{"compound": "CuAgRhI6", "space_group": "R3", "method": "r2SCAN+SOC", "remark": "doubtful: it includes the strain energy of another functional's geometry", "formation energy [eV/atom]": -0.39}
{"compound": "La2NiAgZn", "space_group": "P2_1/m, monoclinic", "method": "HSE06", "remark": "doubtful: it includes the strain energy of another functional's geometry", "formation energy [eV/atom]": -0.33}
{"compound": "TaCo2Ni", "space_group": "I-4m2, tetragonal", "method": "vdW-DF-cx", "remark": "doubtful: it includes the strain energy of another functional's geometry", "formation energy [eV/atom]": -0.24}
{"compound": "ZrO2", "space_group": "P4/nbm", "method": "HSE06", "formation energy [eV/atom]": -3.56, "measured": "ZrO2 (monoclinic, P21/c): formation enthalpy -1100 kJ/mol, or -3.8 eV/atom (298 K)"}
{"compound": "Y2Sc2Ag7Hg", "space_group": "P1", "method": "PBEsol", "formation energy [eV/atom]": -0.36}
{"compound": "MgRuRhSi", "space_group": "F-43m, cubic", "method": "HSE06", "remark": "doubtful: it includes the strain energy of another functional's geometry", "formation energy [eV/atom]": -0.79}
{"compound": "Fe2Pd5Pt", "space_group": "I4/mmm, tetragonal", "method": "LDA", "formation energy [eV/atom]": -0.07}
{"compound": "barium metatantalate", "space_group": "C2/m, monoclinic", "method": "r2SCAN+D3(BJ)-ATM", "formation energy [eV/atom]": -3.23}
{"compound": "Cu3AlGa2Te6", "space_group": "P31m, trigonal", "method": "SCAN", "remark": "doubtful: it includes the strain energy of another functional's geometry", "formation energy [eV/atom]": -0.24}
{"compound": "BeCd2O3", "space_group": "Cmc2_1, orthorhombic", "method": "r2SCAN+D3(BJ)-ATM", "formation energy [eV/atom]": -1.76}
{"compound": "MgSc2Ir", "space_group": "P4/mmm", "method": "TM", "remark": "doubtful: it includes the strain energy of another functional's geometry", "formation energy [eV/atom]": -0.50}
{"compound": "MgCd3Zn2S6", "space_group": "P31m, trigonal", "method": "PBEsol", "formation energy [eV/atom]": -0.82}